| formula | symmetry | system | method | remark | substitution energy E_sub [eV] |
|---|---|---|---|---|---|
| trigonal NbWSe2Te2 | P3m1 | point defect Cl_Te (site 1 of 4), 1 in 12 | MACE-MPA-0 (machine-learned potential) | doubtful: it includes the strain energy of another functional's geometry | 0.06 |